First-principles data

Li4TaNb3O12 (R3) / r2SCAN / depth of the self-trapped electron's level: 1.14 eV / electron self-trapping energy: 0.44 eV
VF5 (Pnma) / r²SCAN+rVV10 / depth of the self-trapped electron's level: 2.02 eV / electron self-trapping energy: 0.93 eV / self-trapping energy of an electron on a metal or metalloid: 0.93 eV
Hf4As8O27 (P1) / r2SCAN / depth of the self-trapped electron's level: 2.78 eV / electron self-trapping energy: 1.40 eV / self-trapping energy of an electron on a metal or metalloid: 1.40 eV
ZrMoO5 (C2/c) / r2SCAN / depth of the self-trapped electron's level: 2.00 eV / electron self-trapping energy: 0.76 eV
KTaMoO6 (Pnma) / r2SCAN / depth of the self-trapped electron's level: 2.05 eV / electron self-trapping energy: 0.92 eV / self-trapping energy of an electron on a metal or metalloid: 0.92 eV
Mg2WO5 (Cmcm) / r2SCAN / depth of the self-trapped electron's level: 1.19 eV / electron self-trapping energy: 0.38 eV / depth of the level of an electron self-trapped on W: 1.19 eV
orthorhombic lanthanum dititanate (Cmc21) / r2SCAN / depth of the self-trapped electron's level: 0.94 eV / electron self-trapping energy: 0.29 eV
Sr2WO5 (Pnma) / r2SCAN / depth of the self-trapped electron's level: 1.14 eV / electron self-trapping energy: 0.45 eV
Ag6Re2O8TeSe (P21) / r2SCAN / depth of the self-trapped electron's level: 0.90 eV / electron self-trapping energy: 0.20 eV
Bi3NbO7 (C2221) / r2SCAN / depth of the self-trapped electron's level: 0.49 eV / electron self-trapping energy: 0.11 eV / self-trapping energy of an electron on a metal or metalloid: 0.11 eV
RbAlTiO4 (P63) / r²SCAN+rVV10 / depth of the self-trapped electron's level: 2.08 eV / electron self-trapping energy: 0.88 eV / depth of the level of an electron self-trapped on Ti: 2.08 eV
tungsten bronze barium sodium niobate (P4bm) / r2SCAN / depth of the self-trapped electron's level: 0.64 eV / electron self-trapping energy: 0.23 eV / depth of the level of an electron self-trapped on Nb: 0.64 eV